Simulation summary

* short-circuited Pt/o-Hf0.5Zr0.5O2/Pt heterostructure (polar Pca2_1 phase, all layers (111)-oriented), 6 cation planes thick, ordered alloy, fcc Pt strained to fit the film, abrupt single-domain model, polarization counted from cubic fluorite, with 1/2 O added for each outermost cation at its top interface, polarized away from the top interface: TASK on r2SCAN+rVV10 geometries (remark: not checked against measurements; an electrode reconstructed; an electrode reconstructed in the reference capacitor) Δ(E_CBM − EF) at the top interface relative to the stoichiometric termination 0.89 eV
* a shorted capacitor of polar (Pca21) Hf0.5Zr0.5O2 (001) between Ti-ended TiN(111) electrodes, 8 cation planes thick, ordered alloy, rock-salt TiN strained to fit the film, abrupt single-domain model, polarization counted from cubic fluorite, with 1/2 O removed and 1/2 N added for each outermost cation at its top interface, polarized away from the top interface: RPBE on r2SCAN+rVV10 geometries (remark: not checked against measurements; the film became distorted at an interface; the reference film became distorted at an interface) Δ(E_CBM − EF) at the top interface relative to the stoichiometric termination 0.18 eV
* a shorted capacitor of polar (Pca21) Hf0.5Zr0.5O2 (001) between Si-ended CoSi2(001) electrodes, 8 cation planes thick, ordered alloy, fluorite-type CoSi2 strained to fit the film, abrupt single-domain model, polarization counted from cubic fluorite, with 1/2 O added for each outermost cation at its top interface, polarized toward the top interface: TASK on r2SCAN+rVV10 geometries (remark: not checked against measurements; the electrode is strained by up to 5.1%) Δ(E_CBM − EF) at the top interface relative to the stoichiometric termination -0.55 eV
* a shorted capacitor of polar (Pca21) ZrO2 (001) between Mo(110) electrodes, 8 cation planes thick, bcc Mo strained to fit the film, abrupt single-domain model, polarization counted from cubic fluorite, with 1/2 O removed for each outermost cation at its top interface, polarized away from the top interface: r2SCAN+rVV10 (remark: not checked against measurements) Δ(E_CBM − EF) at the top interface relative to the stoichiometric termination -0.07 eV
* zero-bias MIM junction of FE HfO2(001) (Pca2_1) with W(110) on both sides, 8 cation planes thick, bcc W strained to fit the film, abrupt single-domain model, polarization counted from cubic fluorite, with 1/2 O added and 1/2 H added for each outermost cation at its top interface, polarized toward the top interface: TASK on r2SCAN+rVV10 geometries (remark: not checked against measurements) Δ(E_CBM − EF) at the top interface relative to the stoichiometric termination -0.31 eV
* zero-bias MIM junction of FE Hf0.5Zr0.5O2(001) (Pca2_1) with W(110) on both sides, single-domain ordered alloy film of 8 cation planes, atomically sharp contacts to bcc tungsten strained to match it, P with respect to cubic fluorite, 1/6 additional oxygen per outermost cation at the upper contact, polarized toward that contact: LDA on r2SCAN+rVV10 geometries (remark: not checked against measurements) Δ(E_CBM − EF) at the top interface relative to the stoichiometric termination -0.03 eV
* a shorted capacitor of wurtzite Al0.67Sc0.33N (0001) between W(110) electrodes, 8 cation planes thick, ordered alloy with zigzag chains of the rarer cation, bcc W strained to fit the film, abrupt single-domain model, with 1 N added for each outermost cation at its top interface, polarized away from the top interface: RPBE on r2SCAN+rVV10 geometries (remark: not checked against measurements; an electrode reconstructed) Δ(E_CBM − EF) at the top interface relative to the stoichiometric termination 1.30 eV